{"formula": "monoclinic C12H15NO5S", "sg": "P21, monoclinic", "xc": "r2SCAN+rVV10 shifted to the HSE06 gap", "photon energy hν at the 1 per micron onset of direct absorption [eV]": 5.44, "calculated absorption onset relative to the band gap [eV]": 0.00, "photon energy hν at the 10 per micron onset of direct absorption [eV]": 5.68, "direct-transition absorption coefficient α(589 nm) [per μm]": 0.00, "ideal solar cell efficiency for a 0.5 μm thick absorber with direct absorption only [%]": 0.0}